Computed values

CoPd2Al8 [C2/m, monoclinic] by r2SCAN meta-GGA → interband ε2 (0.5 eV) 53, interband ε2 (0.75 eV) 44, interband ε2 (1 eV) 28, interband ε2 (1.25 eV) 28, interband ε2 (1.5 eV) 30, interband ε2 (2 eV) 20